Calculated properties

| Formula | Space group | System | Theory | Remark | Result |
|---|---|---|---|---|---|
| a-InGaZnO4 (cooling rate 3 K/ps) | - | O atom (bonded to 1 In, 1 Ga and 1 Zn; 2.60 Å from the defect) at an O vacancy holding one H (charge -1; as H on metal; the missing O was bonded to 1 In, 1 Ga and 2 Zn; nearest metals Ga at 1.2 Å, Ga at 1.7 Å, Ga at 2.8 Å, Zn at 3.0 Å and In at 3.3 Å) | LAK on r2SCAN geometries | such values missed their lab check; a learned potential made the glass; it may ionize in a larger cell; metals trap two of the electrons, and in HSE06 such forms are almost never as stable as charge +1; the sign means little, as η is near 1 | electric quadrupole coupling constant C_Q of the O-17 nucleus -4.23 MHz |
| tungsten semicarbide | P-31m | hydrogen at an interstitial site (H_i), other low-energy geometry: H_C with the ejected host C off-lattice, H–W coordination number 6, H offset 0.42 Å from the nearest ideal C site | r²SCAN | - | q_Bader(H) -0.50 e; Bader atomic volume of hydrogen 3.6 Å^3 |
| C2/m β-Ga2O3 as a free-standing (001) film of 6 cation layers | - | indexed with a = 12.2 Å, b = 3.0 Å, c = 5.8 Å, (2×1) slab, each surface with 5 adsorbed H2O per 37 Å² | LDA on r2SCAN+rVV10 geometries | the same calculation in r2SCAN+rVV10 missed its lab check | surface energy (mean of both faces, relative to the crystal and free H2O at 0 K) -1.78 J/m2; adsorption energy per H2O relative to the bare film (negative if favorable) -1.619 eV |
| CsCl-type LaIn | - | at the r2SCAN equilibrium geometry | HSE06 + Boltzmann transport with a constant mean free path | the same calculation in r2SCAN missed its lab check; the lattice has imaginary phonons at 295 K in one or more functionals; the mean Hall coefficient's sign depends on the scattering that is assumed | ordinary low-field Hall coefficient RH at 295 K (negative for electrons) 5.82 ×10⁻¹⁰ m³/C |
| gaseous SnCl(NH2)⁺ | - | doublet, cation of: amidochlorotin | ωB97X-D3(BJ) | - | internuclear separation R(Sn–Cl) 2.291 angstrom; internuclear separation R(Sn–N) 2.369 angstrom; θ(Cl–Sn–N) 86 degrees |
| CH3OH(ads) → CH2OH(ads) + H(ads) on Ir(111) at a F precoverage of 3.9 nm⁻² | - | surface cell area 1.03 nm² | optB88-vdW//rev-vdW-DF2 | the same calculation in rev-vdW-DF2 missed its lab check on clean surfaces' barriers; any barrier to entering the layer is left out | TS energy vs. gas-phase reactant -0.68 eV |
| one W atom on free-standing monolayer 1H-MoS2 with a 21.8° tilt boundary of pentagons and heptagons, with Mo-Mo bonds | - | - | HSE06+rVV10 on r2SCAN+rVV10 geometries | not checked against measurements; a trap on the path costs more to leave; leaving the opening costs more | Eb for penetration through the sheet, from the landing site 0.39 eV |
| 4H-silicon carbide | P63mc | indium replacing silicon (In_Si), polytype 4H, site Si_h, q = -1, N_def = 1E20 cm^-3, carrier scattering excluded, direction-averaged | r2SCAN + T-matrix and Boltzmann transport | this method missed its lab check on dopants that give free carriers; the defect's scattering is probably a little low | LTC at 300 K with the defect modelled solely by changes in interatomic force constants 318 W/m-K |
| ALD surface step Co(CH3CH(CH2)NC(CH3)NCH(CH3)CH3)* → Co* + CH3CH(CH2)NC(CH3)NCH(CH3)CH3* on the Al/Co-terminated CoAl(110) slab | - | - | harmonic transition-state theory on optB88-vdW//rev-vdW-DF2 | the same calculation in rev-vdW-DF2 missed its lab check on barriers; the program warned about an electronic state; the barrier may be far too high, as the path may not begin at the reactant's lowest pose; DFT didn't follow the whole path | log10 of the forward rate coefficient in s⁻¹ at 200 °C 3.3; log10 of the forward rate coefficient in s⁻¹ at 300 °C 5.0; log10 of the forward rate coefficient in s⁻¹ at 400 °C 6.2; log10 of the reverse reaction rate per site in s⁻¹ at unit coverages and 300 °C 2.6 |
| alpha-quartz silicon dioxide | - | osmium replacing silicon (Os_Si), overall spin moment 2 μB when the defect charge is +2, 1 μB when it is +1 | HISS | the spin is unsure; such values missed their lab check | relaxation energy in charge state +2, from the equilibrium geometry of charge state +1 1.33 eV; Huang–Rhys S of the final charge state +2 after a vertical transition at the geometry of charge state +1 42; ħΩ (charge +2, +2/+1 configuration coordinate) 25 meV; relaxation energy in charge state +1, from the equilibrium geometry of charge state +2 1.44 eV; Huang–Rhys S of the final charge state +1 after a vertical transition at the geometry of charge state +2 38; ħΩ (charge +1, +2/+1 configuration coordinate) 32 meV |
| Nb3Se4 | P63/m | at the r2SCAN equilibrium geometry | PBEsol + Boltzmann transport with a constant relaxation time | the same calculation in r2SCAN missed its lab check on Hall coefficients for a constant mean free path; the mean Hall coefficient's sign depends on the scattering that is assumed; so anisotropic that a polycrystal's value can lie far from the mean | weak-field ordinary Hall coefficient at 295 K with the magnetic field along the a axis -15.6 ×10⁻¹⁰ m³/C; RH (ordinary, B → 0, B ∥ c, T = 295 K, negative if electron-like) 9.75 ×10⁻¹⁰ m³/C; orientationally averaged weak-field ordinary Hall coefficient at 295 K -7.15 ×10⁻¹⁰ m³/C |
| substitutional Ta at the W site 5.1 Å below the Si-terminated (112) surface of tetragonal WSi2 | - | - | BEEF-vdW on rescaled rev-vdW-DF2 geometries | the same calculation in rev-vdW-DF2 missed its lab check on pure metals | formation energy of substitutional Ta on the W site (referenced to the elemental solids) -0.06 eV |
| reaction 2 Al3Ti(s) + AlH(CH3)2(g) → 2 TiC(s) + 7 Al(s) + 7/2 H2(g) | - | - | rev-vdW-DF2 | this method missed its lab check, putting depositions too far uphill | reaction energy (electronic) -0.32 eV; reaction free energy ΔG(T = 200 °C, pi = 1 bar for each gas) -1.97 eV; reaction free energy ΔG(T = 300 °C, pi = 1 bar for each gas) -2.21 eV; reaction free energy ΔG(T = 400 °C, pi = 1 bar for each gas) -2.44 eV |
| gaseous AlMe(O2CH) | - | name: (formato)(methyl)aluminium | ωB97X-D3(BJ) | - | Al–C distance (center to ligand) 1.960 angstrom; Al–O distance (center to ligand) 1.951 angstrom; θ(C–Al–O) 110 degrees; O-Al-O bond angle 68 degrees |
| NbAl3 | I4/mmm | cleavage on the (110) plane, D022 structure, cut between atomic planes 1.35 Å apart, with Al outermost on one side and Nb and Al on the other | r²SCAN | - | bonds cut per unit area of the cleavage plane 51.7 per nm²; longitudinal elastic constant normal to the plane 333 GPa |
| CH3NCH2 adsorbed on Si/Ti-terminated Ti5Si3(0001) | - | - | RPBE//rev-vdW-DF2 | the same calculation in rev-vdW-DF2 missed its lab check on binding energies; its magnetic state may differ from rev-vdW-DF2's; the program warned about an electronic state | harmonic free energy of adsorption at 10 Pa and 200 °C -0.24 eV; harmonic free energy of adsorption at 10 Pa and 300 °C 0.04 eV; harmonic free energy of adsorption at 10 Pa and 400 °C 0.32 eV |
| amorphous-phase HfO2, θ(F) = 6.7 nm⁻² | - | ligand transfer F* + Si(CH3)4 → CH3* + SiF(CH3)3, which hands CH3 to a top Hf atom (originally bonded to 5 F and 1 O), 1.19 nm² surface cell | ωB97M-V//r2SCAN+rVV10 | r2SCAN+rVV10 missed its lab check on barriers; one patch of a glass that a learned potential made; the surface is metastable, as it has a lower form | intrinsic barrier from the adsorbed state 1.95 eV; saddle-point energy relative to the separated reactants 1.24 eV; reverse activation energy from the adsorbed products 1.12 eV; largest cumulative energy rise from any state to a later one on the reaction and desorption pathway 1.95 eV |
| SiH2Cl2(ads) → SiHCl2(ads) + H(ads) on HfSi(210) (Si termination, b < c < a setting) | - | - | optB88-vdW//rev-vdW-DF2 | the same calculation in rev-vdW-DF2 missed its lab check; it probably has a faster way to split | activation barrier relative to the adsorbed reactant 0.22 eV; TS energy vs. gas-phase reactant -1.48 eV |
| unsupported w-GaN(10-10) film (P6_3mc, 6 cation layers) | - | 2×1 supercell, 1 NH3 adsorbed on each surface per 33 Å² cell | r2SCAN+rVV10 | not checked against measurements | diagonal component of the surface stress tensor along the 6.37 Å cell edge (tension positive) -0.97 N/m; in-plane surface stress normal to the 6.37 Å lattice vector (positive = tensile) -0.62 N/m; absolute off-diagonal component of the surface stress tensor, with one axis along the 6.37 Å cell edge 0.00 N/m |
| B2 MgAg | Pm-3m | at the r2SCAN equilibrium geometry | r²SCAN | - | ρ₀λ product (constant mean free path approximation) 9.24 ×10⁻¹⁶ Ω m² |
| Sr + Cd system (two neutral atoms in free space) | - | lowest state found, a positive value means Cd is the positive end of the dipole | scalar-relativistic r2SCAN | - | dipole moment at a separation of 1.3 Å -7.52 D; dipole moment at a separation of 1.4 Å -7.77 D; dipole moment at a separation of 1.5 Å -7.93 D; dipole moment at a separation of 1.6 Å -8.04 D; dipole moment at a separation of 1.8 Å -8.24 D; dipole moment at a separation of 2 Å -2.33 D |
| non-crystalline In–Ga–Zn oxide with [In]:[Ga]:[Zn] = 2:3:1 | - | In atom (bonded to 6 O; 3.37 Å from the defect) at interstitial H (charge -1; as a hydroxyl; nearest metals Ga at 2.5 Å, Ga at 2.7 Å, In at 2.8 Å, In at 3.0 Å and Ga at 3.2 Å) | LAK on r2SCAN geometries | such values missed their lab check, which had only other elements; a learned potential made the glass; it may ionize in a larger cell; metals trap two of the electrons, and in HSE06 such forms are almost never as stable as charge +1 | ¹¹⁵In C_Q -227 MHz |
| gallium(III) arsenide | - | silicon at an interstitial site (Si_i), +2 charge state, 1 × 10²⁰ defects per cm³, excluding phonon scattering by free carriers | HSE06 (partly with r2SCAN force constants) + T-matrix and Boltzmann transport | the same calculation in r2SCAN missed its lab check on dopants that give free carriers; the defect's scattering is probably a little low; from a small supercell, whose images affect the defect strongly | κL at 200 K 43.1 W/m-K; κL at 400 K 22.9 W/m-K; κL at 600 K 15.8 W/m-K |
| [Mn(C6H5O7)(H2O)4]⁻ in aqueous solution | - | octahedral, sextet, ligand bound by 2 carboxyl O, protonated at alcohol O; ligand, in any protonation state: citrate | B3LYP-D4/C-PCM with 12 explicit outer waters | - | average distance from manganese to the coordinated carboxyl oxygen 2.228 angstrom; Mn–water bond distance (avg.) 2.224 angstrom; number of solute–outer water hydrogen bonds with the solute as donor 6; total number of HBs accepted from the outer solvating waters 10 |